First-principles data

DFT-r2SCAN gives MgCu4Zn (F-43m) a density of 7.125 g/cm³, a mean distance to the nearest neighbour of 2.557 Å, a lattice constant a of 6.844 Å and a mean distance from the Zn site to its 16 nearest neighbours of 2.869 Å.